r²SCAN+rVV10 run on Sr2H2BrI (space group P4mm), neutral Sr vacancy (site 1 of 2), 24-atom cell, from the pure elements (remark: doubtful: it includes the strain energy of another functional's geometry) finished: formation enthalpy = 8.44 eV
MS-PBEl run on Fr1 In1 O2 (space group I-42d, No. 122), (110) slab, slab thickness = 6.7 Å (remark: doubtful: it includes the strain energy of another functional's geometry) finished: surface energy per unit area = 0.54 J/m²
DFT-r2SCAN run on Co1 Ni1 (space group R-3m, No. 166), (10-11) slab, slab thickness = 8.5 Å finished: surface energy per unit area = 2.48 J/m²
DFT-HSE06 run on Mo1 W1 (space group R3, No. 146), neutral V_W defect (14-fold site), calculated in a cell of 32 atoms finished: DOS near EF (about ±0.4 eV) = 0.432 states/eV per atom
rVV10 run on C7 Mo2 Si5 (space group R3m, No. 160) finished: DOS near EF (about ±0.4 eV) = 0.267 states/eV per atom
rMS-RPBEl run on Mg3 Rh2 Ru1 Sn3 (space group P-62m, No. 189), (10-10) slab, slab thickness = 19.5 Å finished: DOS near EF (about ±0.2 eV) = 0.499 states/eV per atom
DFT-HSE06 run on Be1 Cd2 S4 Zn1 (space group R3m, No. 160), (11-20) slab, slab thickness = 9.6 Å finished: calculated direct gap Eg,dir = 3.010 eV
DFT-PBEsol run on B5N4As (space group Imm2) finished: DOS near EF (about ±0.4 eV) = 0.037 states/eV per atom
DFT-r2SCAN run on Cd1 Mg6 O8 Zn1 (space group C2/m, No. 12), N_O defect (site 3 of 4), with 12.5% nitrogen finished: total spin moment per cell = 1 Bohr magnetons, largest single-site spin moment (m_max) = 0.695 Bohr magnetons
DFT-r2SCAN run on Fe3Co3Pt (space group I4mm) finished: mass per unit volume = 10.59 g/cm3, average distance from each atom to its closest neighbor = 2.475 angstrom
TASK run on DyAg2In (space group Fm-3m), (110) surface, 4.9 Å film finished: workfunction = 2.89 eV
AM05 run on Ca1 S4 Sr3 (space group P4/mmm, No. 123), (110) slab, slab thickness = 8.8 Å (remark: doubtful: it includes the strain energy of another functional's geometry) finished: surface energy per unit area = 0.45 J/m²
r²SCAN+SOC run on D022 NbPd3 (space group I4/mmm), Li substituting for Pd (site 1 of 2), 6.67% Li finished: DOS near EF (about ±0.4 eV) = 0.504 states/eV per atom
DFT-PBEsol run on Ag4 Bi1 Sb3 Sr2 (space group C222, No. 21), As_Sb defect (4-fold site), site fraction 1/9 finished: ΔE_sub = 0.11 eV
DFT-r2SCAN run on Al2 N1 Ti6 (space group P-3m1, No. 164), neutral Al_Ti defect, 27-atom cell, chemical potentials of the pure elements finished: formation enthalpy = 0.31 eV
WC run on ilmenite-type NiTiO3, Cu_Ni defect, with 12.5% copper (remark: not the ground state; doubtful) finished: total spin moment per cell = 13 Bohr magnetons, largest single-site spin moment (m_max) = 1.504 Bohr magnetons
DFT-HSE06 run on monoclinic InVO4 (space group C2/m, No. 12), Cu_In defect (site 1 of 2), site fraction 1/4 finished: calculated maximum gap around the Fermi energy = 2.556 eV, calculated energy separation between the highest filled and lowest empty states = 1.753 eV, total spin moment per cell = 2 Bohr magnetons, largest single-site spin moment (m_max) = 1.099 Bohr magnetons
AM05 run on C1 Hf4 N4 Zr1 (space group I4mm, No. 107), neutral C_i defect, 50-atom cell, chemical potentials of the pure elements (remark: doubtful: it includes the strain energy of another functional's geometry) finished: formation enthalpy = 4.10 eV
DFT-PBEsol run on Pd4Ni2Ge2Si (space group Amm2), (010) surface, 5.4 Å film finished: workfunction = 4.72 eV
SCAN+rVV10 run on SiGe (space group Pmma), (100) surface, 7.8 Å film, hydrogen-capped finished: calculated electronic band gap = 1.32 eV; vs expt.: Si0.5Ge0.5 (alloy, amorphous): optical gap = 1.45 eV (film, hydrogenated a-Si,Ge:H, about 50 at.% Ge, glow discharge, Tauc plot)
PET-OMat-S (machine-learned potential) run on MnRuNiAl (space group F-43m), neutral Ni-on-Mn antisite, 32-atom cell, from the pure elements finished: formation enthalpy = 0.55 eV
SevenNet-0 (machine-learned potential) run on C2 N5 Nb6 Ta1 (space group P-6m2, No. 187) finished: elastic constant C44 = 108.4 GPa, νH = 0.296
rVV10 run on Cl1 I1 Nb1 Se2 (space group P-1, No. 2), S_Cl defect, site fraction 1/6 finished: total spin moment per cell = 1 Bohr magnetons, largest single-site spin moment (m_max) = 0.425 Bohr magnetons
DFT (LDA) run on α-cristobalite GeO2 (space group P41212), Sn substituting for Ge, 1 in 8 finished: ΔE_sub = 1.33 eV